* vacancy on an As site with H incorporated, near the interface of Al2O3 on In0.5Ga0.5As(001) with As termination, at a depth of 1.1 Å in In0.5Ga0.5As, measured from interface 1 between its upper As-terminated (001) face and Al2O3: hybrid DFT (HSE06) (remark: one site in one model; this method missed its lab check) isotropic 115In hyperfine parameter at the most spin-polarized atom in charge state +1 3852.2 MHz
* interstitial Zn near the interface of amorphous SiO2 on amorphous InGaZnO4 (model 2), distance to interface 1 = 0.7 Å, in a-SiO2, CN(O) = 4 at q = +2, CN(O) = 4 at q = 0: hybrid DFT (HSE06) (remark: one site in one model; this method missed its lab check) isotropic 115In hyperfine parameter at the most spin-polarized atom in charge state +1 10705.7 MHz